## AlRe₃ [No. 63]
WC results
D(E) averaged from about 0.4 eV below to about 0.4 eV above E_F: 0.665 states/eV per atom

## MoNbS₄ [No. 187], Va_Nb×, 24-atom supercell
PBE+D3(BJ) results
D(E) averaged from about 0.4 eV below to about 0.4 eV above E_F: 0.280 states/eV per atom

## ordered Sn₀.₂₅Si₀.₂₅Ge₀.₅ [No. 31], In_Sn, site fraction 1/8
r²SCAN results
D(E) averaged from about 0.4 eV below to about 0.4 eV above E_F: 0.092 states/eV per atom

## IrRh₃ [No. 25]
PBE results
remark: doubtful
D(E) averaged from about 0.4 eV below to about 0.4 eV above E_F: 1.599 states/eV per atom

## Pt₂La₃ [No. 148]
PBE results
D(E) averaged from about 0.4 eV below to about 0.4 eV above E_F: 0.985 states/eV per atom

## Pt₂ZnNi₃ [No. 12]
PBE results
D(E) averaged from about 0.4 eV below to about 0.4 eV above E_F: 1.205 states/eV per atom
DOS spin polarization near E_F: -37.39 %
maximum local spin moment: 0.472 μB
direction-averaged Drude plasma frequency: 4.435 eV
ρ_0λ averaged over transport directions: 8.944 10⁻¹⁶ Ω m²

## W2MoN3 [P3m1]
r²SCAN results
D(E) averaged from about 0.4 eV below to about 0.4 eV above E_F: 0.652 states/eV per atom

## C15 ZrZn2 [Fd-3m]
r2SCAN+rVV10 results
remark: doubtful
D(E) averaged from about 0.4 eV below to about 0.4 eV above E_F: 0.914 states/eV per atom

## Co₂₁Mn₂B₆ [No. 225], Mnᵢ×, 29-atom supercell
LDA results
D(E) averaged from about 0.4 eV below to about 0.4 eV above E_F: 1.193 states/eV per atom
DOS spin polarization near E_F: -12.47 %
total spin magnetic moment of the cell: 23.79 μB
maximum local spin moment: 2.091 μB

## SnCdSb₂ [No. 160], Va_Sb× (next to 1 Cd and 3 Sn), 28-atom supercell
PBEsol results
D(E) averaged from about 0.4 eV below to about 0.4 eV above E_F: 0.346 states/eV per atom

## Ti6Pt7Al16 [Fm-3m], Cd substituting for Al (12-fold site), 1 in 16
PBE results
D(E) averaged from about 0.4 eV below to about 0.4 eV above E_F: 0.354 states/eV per atom

## filled skutterudite Fe₄NaSb₁₂, Ni_Fe, 12.5% Ni substitution
optB86b-vdW results
D(E) averaged from about 0.4 eV below to about 0.4 eV above E_F: 0.659 states/eV per atom
DOS spin polarization near E_F: -44.59 %
total spin magnetic moment of the cell: 4.077 μB
maximum local spin moment: 0.759 μB

## LiInO [No. 123]
vdW-DF-cx results
D(E) averaged from about 0.4 eV below to about 0.4 eV above E_F: 0.172 states/eV per atom

## Si₅CGe₄ [No. 119], Ga_Si (site 3 of 3), 10% Ga substitution
r²SCAN results
remark: doubtful
D(E) averaged from about 0.4 eV below to about 0.4 eV above E_F: 0.127 states/eV per atom

## L12-ordered CuAu₃, Li_Cu, site fraction 1/8
r²SCAN results
D(E) averaged from about 0.4 eV below to about 0.4 eV above E_F: 0.280 states/eV per atom

## Nb₂Ta₂C₃ [No. 160], Va_Nb× (6-fold site), 28-atom supercell
PBE results
D(E) averaged from about 0.4 eV below to about 0.4 eV above E_F: 0.408 states/eV per atom

## WTaN₂ [No. 25]
PBE results
D(E) averaged from about 0.4 eV below to about 0.4 eV above E_F: 0.386 states/eV per atom

## Si₅C₃ [No. 6], Bi_Si (site 4 of 5), site fraction 1/20
LAK results
D(E) averaged from about 0.4 eV below to about 0.4 eV above E_F: 0.152 states/eV per atom

## Sc6GaTe2 [P-62m]
PBEsol results
D(E) averaged from about 0.4 eV below to about 0.4 eV above E_F: 1.082 states/eV per atom

## InLa₃N [No. 123], with -1.2% equibiaxial strain applied parallel to (001)
PBEsol results
D(E) averaged from about 0.4 eV below to about 0.4 eV above E_F: 0.551 states/eV per atom

## Ga₂ZrScGe₂ [No. 5], Hf_Sc, site fraction 1/6
vdW-DF-cx results
D(E) averaged from about 0.4 eV below to about 0.4 eV above E_F: 0.422 states/eV per atom

## Al₆CuPt₂ [No. 164], Ge_Al (next to 6 Al and 4 Pt), 4.17% Ge substitution
r²SCAN results
D(E) averaged from about 0.4 eV below to about 0.4 eV above E_F: 0.315 states/eV per atom

## Ti₂TaSe₆, P_Se (next to 3 Ti) in a sheet, 16.7% P substitution
LDA results
D(E) averaged from about 0.4 eV below to about 0.4 eV above E_F: 0.293 states/eV per atom

## MoTiS₄ [No. 187], Hf_Ti, site fraction 1/4
r2SCAN+rVV10 results
D(E) averaged from about 0.4 eV below to about 0.4 eV above E_F: 0.159 states/eV per atom

## InCdSc₆ [No. 187]
PBE results
remark: doubtful: the average over energy may be far from the value at the Fermi level itself, and can even change the other way
D(E) averaged from about 0.4 eV below to about 0.4 eV above E_F: 1.339 states/eV per atom

## BiIn₇ [No. 187], Pb_In (site 3 of 3), 4.76% Pb substitution
PBEsol results
remark: doubtful: the k-mesh, or the interpolation on it, may be too coarse
D(E) averaged from about 0.4 eV below to about 0.4 eV above E_F: 0.492 states/eV per atom

## Cd₄CsAs₃ [No. 166], Va_Cs×, 32-atom supercell
LDA results
D(E) averaged from about 0.4 eV below to about 0.4 eV above E_F: 0.262 states/eV per atom

## Ge₂SiC [No. 115], C_Si×, 32-atom supercell
PBE results
D(E) averaged from about 0.4 eV below to about 0.4 eV above E_F: 0.052 states/eV per atom

## MgPt2In3 [R3m], Au substituting for Pt (next to 5 In and 3 Mg), 1 in 8
r²SCAN results
D(E) averaged from about 0.4 eV below to about 0.4 eV above E_F: 0.365 states/eV per atom

## Ga5PN3As [Cm]
PBE+D3(BJ) results
D(E) averaged from about 0.4 eV below to about 0.4 eV above E_F: 0.039 states/eV per atom

## MoTiN₂ [No. 174]
PBE results
remark: doubtful
D(E) averaged from about 0.4 eV below to about 0.4 eV above E_F: 0.235 states/eV per atom

## Mo₂WTaP₄ [No. 38], S_P (next to 3 Mo, 1 Ta and 2 W), 8.33% S substitution
MS2 results
D(E) averaged from about 0.4 eV below to about 0.4 eV above E_F: 0.453 states/eV per atom